Computed values

Within one-shot HSE06 on r2SCAN+rVV10 orbitals and geometries, a free-standing (100) film of 8 cation layers cut from anatase (I41/amd) TiO2 (2×1 cell, with 2 × (3 O replaced by 2 N) on each face per 72 Å² cell) (remark: not checked against measurements; the k-mesh can miss a band edge) is found to have an ionisation energy (mean of both faces) of 6.63 eV.
an unsupported 6-cation-layer HfO₂ (100) slab cleaved from the antipolar Pbca phase (indices based on a 10.0 × 5.2 × 5.0 Å unit cell, -3% in-plane biaxial strain, no adsorbates) was studied in r2SCAN+rVV10 (remark: the same calculation in HSE06 missed its lab check; it may have no barrier to the lower form; only metastable; the k-mesh can miss a band edge), where its ionisation energy (from the bulk band edge, face with the higher vacuum level) equals 8.33 eV and its ionisation energy (from the bulk band edge, face with the lower vacuum level) equals 8.28 eV.
a free-standing (100) film of 6 cation layers cut from antipolar orthorhombic (Pbca) Hf0.5Zr0.5O2 (indexed on a 10.0 × 5.2 × 5.1 Å cell, Hf and Zr in alternate planes, with 1 × (O added as a peroxide) on each face per 27 Å² cell) was studied in HSE06 on r2SCAN+rVV10 geometries (remark: this method missed its lab check; the k-mesh can miss a band edge), where its ionisation energy (from the bulk band edge, mean of both faces) equals 8.60 eV.